Calculated properties

Q: What does RPBE//rev-vdW-DF2 give for the surface reaction AlFI₂_ads → AlI₂_ads + F_ads on IrAl(110), Al/Ir termination (remark: this method puts whole depositions too far uphill)?
A: The reaction energy relative to isolated adsorbed species, without coadsorbate interactions is 1.12 eV.

Task: estimate the r²SCAN+rVV10//rev-vdW-DF2 result for the dissociation of SiBr₂I₂* into SiBr₂I* and I* on Si-terminated hexagonal MoSi₂(101̄1) (remark: not checked against measurements; the surface itself rearranges).
Answer: reaction energy relative to isolated adsorbed species, without coadsorbate interactions -1.63 eV

Task: estimate the rev-vdW-DF2//r²SCAN+rVV10 result for the reaction O-H* + MoOCl4 → O-MoOCl3* + HCl on amorphous MoO3 with 4.1 OH per nm² (a model of molybdenum's native oxide) (1.46 nm² cell) (remark: not checked against measurements; one patch of a glass that a learned potential made).
Answer: reaction energy from the separated reactants to the separated products -0.04 eV

Q: What does rev-vdW-DF2//r²SCAN+rVV10 give for the reaction C5H9O2* + H2O → tBuCOOH + OH* at a full inhibitor layer of pivalic acid (bound by tBuCOOH + OH* → C5H9O2* + H2O; 2.8 per nm²) on OH-terminated amorphous SiO₂ (4.1 OH nm⁻²) (cell footprint 1.45 nm²) (remark: r2SCAN+rVV10 missed its lab check on layers' densities and losses; one patch of a glass that a learned potential made; the slab has a lower form)?
A: The reaction energy from the separated reactants to the adsorbed products is -0.38 eV, the reaction energy from the separated reactants to the separated products is 0.24 eV and the energy of desorption of the volatile product is 0.62 eV.

Task: estimate the rev-vdW-DF2 result for the reaction Rh(MeCp)(chd)* + O* → Rh(cyclo[C(CH2)CHCHCHCH])(chd)* + OH* on Rh(211) (chd: 1,3-cyclohexadiene) (remark: this method puts whole depositions too far uphill; a bond is so stretched that an adsorbate may be little more than its pieces).
Answer: reaction energy relative to isolated adsorbed species, without coadsorbate interactions -1.72 eV

Q: What does RPBE//rev-vdW-DF2 give for the reaction Al(CH3)* + H* → Al* + CH4* on Al-terminated γ-TiAl(110) (remark: this method puts whole depositions too far uphill)?
A: The reaction energy relative to isolated adsorbed species, without coadsorbate interactions is 0.78 eV.

Q: What does optB88-vdW//r²SCAN+rVV10 give for the reaction [C5HF6O2]* + MoO2Cl2 → Cl* + [C5HF6O2]MoO2Cl* at a full inhibitor layer of hexafluoroacetylacetone (enol) (bound by Hhfac → C5HO2F6* + ½ H2; 2.8 per nm²) on bare TiN(100) (1.78 nm² cell) (remark: not checked against measurements; its electronic state is in doubt; other bonds change too)?
A: The reaction energy from the separated reactants to the adsorbed products is 0.46 eV.

Task: estimate the RPBE//rev-vdW-DF2 result for CCO(ads) → C2(ads) + O(ads) on the Pt(111) surface (remark: not checked against measurements).
Answer: reaction energy relative to isolated adsorbed species, without coadsorbate interactions 2.81 eV

Task: estimate the rev-vdW-DF2 result for the reaction Ti(N(CH3)2)Cl* → TiCl* + N(CH3)2* on Al-terminated Al3Ti(110) (remark: this method puts whole depositions too far uphill; the program warned about an electronic state).
Answer: reaction energy relative to isolated adsorbed species, without coadsorbate interactions 0.43 eV

Q: What does HSE06-D3(BJ)//r²SCAN+rVV10 give for the reaction Zr(NMe2)4 → Zr(NMe2)3* + NMe2* (Zr(NMe2)4 = tetrakis(dimethylamido)zirconium) on OH-terminated amorphous Al₂O₃ (7.2 OH nm⁻²) (cell footprint 1.11 nm²) (remark: not checked against measurements; one patch of a glass that a learned potential made; other bonds change too; the slab has a lower form)?
A: The reaction energy from the separated reactants to the adsorbed products, with the surface annealed is -1.40 eV.

Task: estimate the RPBE//r²SCAN+rVV10 result for the reaction MoCp2H2 → C10H11Mo* + H* (by C-H scission; MoCp2H2 = bis(cyclopentadienyl)dihydridomolybdenum) on Ru (0001), bare (cell footprint 1.01 nm²) (remark: not checked against measurements).
Answer: reaction energy from the separated reactants to the adsorbed products -0.91 eV

Q: What does RPBE//rev-vdW-DF2 give for decomposition of adsorbed CHC to adsorbed CH and adsorbed atomic carbon on Al-terminated Al₃Ta(110) (remark: not checked against measurements)?
A: The reaction energy relative to isolated adsorbed species, without coadsorbate interactions is 0.92 eV.

Q: What does rev-vdW-DF2//r²SCAN+rVV10 give for the reaction Ru(dmbd)(CO)3 → Ru(CO)3* + dmbd* (Ru(dmbd)(CO)3 = tricarbonyl(2,3-dimethylbutadiene)ruthenium) on bare Mo(110) (1.12 nm² cell) (remark: not checked against measurements)?
A: The reaction energy from the separated reactants to the adsorbed products, with the surface annealed is -5.46 eV.

Q: What does RPBE//rev-vdW-DF2 give for CH₃N(CH)CHCH(O)N(CH₃)CH₃(ads) → CH₃N(C)CHCH(O)N(CH₃)CH₃(ads) + H(ads) on the Co(0001) surface (remark: not checked against measurements)?
A: The reaction energy relative to isolated adsorbed species, without coadsorbate interactions is -0.18 eV.

Q: What does HSE06-D3(BJ)//r²SCAN+rVV10 give for the reaction H* + H* → H2(g) (recombinative desorption) at neighbouring atoms of two dimers in one row (Ge-H and Ge-H) on strained Si₀.₇₅Ge₀.₂₅(001)-(2×1):H, lattice-matched in plane to Si (strain −1.0%) (cell cross-section 2.36 nm² parallel to the surface) (remark: not checked against measurements; one random arrangement of the alloy)?
A: The reaction energy with products at infinite separation is 1.79 eV, the surface reaction energy excluding product desorption is 1.71 eV and the energy required to desorb the gaseous product is 0.08 eV.

Q: What does r²SCAN+rVV10//rev-vdW-DF2 give for the surface dissociation step SiFI3* + * → SiI3* + F* on Ni/Si-terminated NiSi(111) (remark: not checked against measurements)?
A: The reaction energy relative to isolated adsorbed species, without coadsorbate interactions is -1.72 eV.

Q: What does r²SCAN+rVV10 give for the reaction O-H* + Hf(NMe2)4 → O-Hf(NMe2)3* + HNMe2 (Hf(NMe2)4 = tetrakis(dimethylamido)hafnium) at a full inhibitor layer of ethanethiol (bound by EtSH + OH* → C2H5S* + H2O; 3.3 per nm²), less one molecule per cell, on OH-terminated amorphous HfO₂ (6.7 OH nm⁻²) (cell footprint 1.19 nm²) (remark: not checked against measurements; one patch of a glass that a learned potential made)?
A: The reaction energy from the separated reactants to the adsorbed products is -1.85 eV.

Q: What does RPBE//rev-vdW-DF2 give for MoO₂(NH₃)Cl* → MoO₂Cl* + NH₃* on the Mo/N-terminated β-Mo₂N(001) surface (remark: this method puts whole depositions too far uphill; the program warned about an electronic state)?
A: The reaction energy relative to isolated adsorbed species, without coadsorbate interactions is -0.02 eV.

Task: estimate the RPBE//rev-vdW-DF2 result for the reaction SiH4* + Cl* → SiH3* + HCl* on Si-terminated C54-TiSi2(111) precovered with 7.3 Cl per nm² (1.36 nm² of surface per periodic cell) (remark: not checked against measurements; the surface itself rearranges; the layer rearranges into a lower form than its reference; an adsorbed state may be short-lived; the layer has a lower arrangement that the search missed; may include a further rebuilding of the surface).
Answer: reaction energy relative to isolated adsorbed species, without coadsorbate interactions 0.13 eV

Q: What does r²SCAN+rVV10 give for the reaction H* + H* → H2(g) (recombinative desorption) at the two atoms of one dimer (Si-H and Si-H) on H-covered Si(001)-2×1, with one Sb atom in the nearest like top site that isn't bonded to the site (no H on Sb, 2.36 nm² cell) (remark: not checked against measurements)?
A: The reaction energy with products at infinite separation is 2.22 eV, the surface reaction energy excluding product desorption is 2.17 eV and the energy required to desorb the gaseous product is 0.05 eV.

Q: What does rev-vdW-DF2 give for the dissociation step *CH₃CC → *CH₃C + *C on the (111) facet of Ir (remark: not checked against measurements)?
A: The reaction energy relative to isolated adsorbed species, without coadsorbate interactions is -0.75 eV.

Task: estimate the r²SCAN on r²SCAN+rVV10 geometries result for the reaction Si-C + NH3 → Si-NH2 + H-C of one molecule with one Si-C bond in amorphous SiC:H with a hydrogen content of 42 at.% (simulation cell Si₄₀C₄₄H₆₀) (for cleavage of one typical Si–C bond of length 1.9 Å, Si center bound to 4 C, departing C bound to 2 H and 2 Si, angles at C of 106°, 108° and 109° to the bond) (remark: the same calculation in r2SCAN+rVV10 missed its lab check on reaction energies; the glass is a bond-switching model).
Answer: ΔrE relative to the infinitely separated molecule and glass, negative if exoergic 1.99 eV

Task: estimate the HSE06-D3(BJ)//r²SCAN+rVV10 result for the etch step (*Ge)2(*SiF)GeF → the surface without it + GeF2(g) (GeF2 leaving, with its neighbour's F) on 2×1-reconstructed Si₀.₅Ge₀.₅(100) surface, one F per dimer atom (simulation cell with a 1.22 nm² cross-section parallel to the surface) (remark: not checked against measurements; for the first to leave a perfect terrace; one random arrangement of the alloy).
Answer: reaction energy excluding product desorption 3.79 eV

Task: estimate the rev-vdW-DF2 result for the Ta(NH₂)F₄*-to-Ta(HF)(NH)F₃* step on an ε-TaN(101̄1) slab terminated by N atoms (remark: this method puts whole depositions too far uphill).
Answer: reaction energy relative to isolated adsorbed species, without coadsorbate interactions 0.78 eV